Calculated properties

Formula & Symmetry & Case & Theory & Remark & Result \\
\hline
Mg$_{2}$HgZnSeTe$_{3}$ & Cm, no. 8 & - & SOGGA & - & mean atomic volume 30.3 Å^3/atom \\
B$_{5}$N$_{3}$PAs & Imm2, no. 44 & [001], [100] shear strain component = +1.5% & HSE & - & average nearest-neighbor distance 1.712 Å; distance from phosphorus to the closest atom in its first coordination shell 1.844 Å; maximum distance from P to its first-shell neighbors 1.887 Å \\
MgZn$_{3}$O$_{4}$ & P-4m2, no. 115 & +1% biaxial strain parallel to (001) & r²SCAN & - & average lattice thermal conductivity at room temperature 31.59 W/(m·K); κ$_{lat}$ ⊥ c at room temperature 34.77 W/(m·K); c-axis κ$_{lat}$ at room temperature 25.23 W/(m·K); isotopically pure lattice thermal conductivity κ$_{pure}$ at room temperature, averaged over x, y and z 34.10 W/(m·K) \\
ScMn$_{2}$Si$_{2}$ & I4/mmm, no. 139 & constrained to the DyMn$_{2}$Si$_{2}$ lattice & GGA-PBEsol & without LO-TO splitting & highest Γ-point phonon frequency 431 cm⁻¹ \\
Nb2WTiC4 & Cm & - & HISS+SOC & - & theoretical band gap 0.00 eV \\
Mg$_{6}$Ga$_{3}$Si$_{2}$Ge & C2, no. 5 & - & WC & doubtful: it includes the strain energy of another functional's geometry & alloy formation enthalpy from the Amm2 parent compounds Mg$_{2}$GaSi and Mg$_{2}$GaGe 0.251 meV per atom \\
Zr$_{2}$CrAu & Fm-3m, no. 225 & - & HSE & doubtful: a missing or small moment may come from starting with too little spin, or none; without LO-TO splitting & highest Γ-point phonon frequency 196 cm⁻¹ \\
CaLa$_{2}$InN & P4/mmm, no. 123 & constrained to the SrLa$_{2}$InN lattice & GGA-PBEsol & - & resistivity ρ at 300 K 90.8 μΩ cm \\
Sr$_{2}$LaYAg$_{2}$Se$_{6}$ & Cm, no. 8 & constrained to the Sr$_{2}$YLuAg$_{2}$Se$_{6}$ lattice & r²SCAN & - & theoretical E$_{g}$ (direct) 1.049 eV \\
Hf3Se2 & I4/mmm & - & LDA & - & mean atomic volume 20.0 Å^3/atom \\
Sr$_{3}$Al$_{2}$As$_{4}$ & C2/c, no. 15 & (100) in-plane biaxial strain of +1.5%, no out-of-plane cell relaxation & r²SCAN & - & average nearest-neighbor distance 2.704 Å; distance from arsenic to the closest atom in its first coordination shell 2.487 Å; maximum distance from As to its first-shell neighbors 2.548 Å \\
Mg$_{2}$ZrIn & P4/mmm, no. 123 & - & HISS & - & mean atomic volume 22.4 Å^3/atom \\
Mn2NiPt9 & P-3m1 & - & v2-sregTM & - & magnetic moment 0.82 μ_B/atom \\
Ti$_{2}$NbAl$_{9}$ & P-3m1, no. 164 & - & r²SCAN & - & electronic density of states near the Fermi level (within about 0.4 eV) 0.522 states/eV per atom; Hill-averaged shear modulus G$_{H}$ 77.93 GPa; Young's modulus E in the Hill approximation 192.8 GPa; Γ-point frequency of the computational cell's topmost phonon branch 358.8 cm⁻¹; alloy formation enthalpy from the Pm-3m parent compounds TiAl$_{3}$ and NbAl$_{3}$ 1.468 meV per atom; Hill-averaged Poisson ratio 0.237 \\
GaB$_{3}$N$_{2}$Sb$_{2}$ & Imm2, no. 44 & - & r2SCAN+D4 & doubtful: it includes the strain energy of another functional's geometry & formation energy from the elements 0.42 eV per atom \\
GeCSi$_{6}$ & Pm, no. 6 & - & LDA & - & mean atomic volume 17.0 Å^3/atom \\
montroydite (mercuric oxide) & - & [100], [001] shear strain component = +2.25% & vdW-DF-cx & doubtful: it relaxed to a cell whose proportions differ from the given one's by over 8%; without LO-TO splitting & highest Γ-point phonon frequency 461 cm⁻¹ \\
Zr$_{5}$Co$_{4}$Cu & P4/mmm, no. 123 & - & HSE & - & formation energy from the elements 0.02 eV per atom \\
InTiZnGa & Pmmm, no. 47 & - & AM05 & - & theoretical band gap 0.00 eV \\
purple plague (AuAl$_{2}$) & - & -1.5% biaxial strain parallel to (111) & HSEsol+SOC & - & electronic density of states near the Fermi level (within about 0.2 eV) 0.248 states/eV per atom; average band velocity magnitude at E$_{F}$ 11.64 10⁵ m/s; ΔE vs. the undeformed cell 3.524 meV per atom; mean biaxial stress (tension positive) -2.671 GPa \\
zirconium germanate (ZrGeO$_{4}$) & I-4m2, no. 119 & - & GGA-PBEsol & doubtful & m$_{h}$* (harmonic average over directions) 5.330 m_e \\
TiGeS2Se2 & C2/m & on the lattice of SiGeS2Se2 & rVV10 & - & minimum optical phonon frequency ω$_{min}$ at the Γ point (imaginary modes negative) 24.18 cm⁻¹ \\
SrHfSb & I4/mmm & - & SG4 & - & bulk modulus 47 GPa \\
Na$_{2}$InYIBr$_{5}$ & P1, no. 1 & - & mBEEF & doubtful & m$_{h}$* (harmonic average over directions) 5.249 m_e \\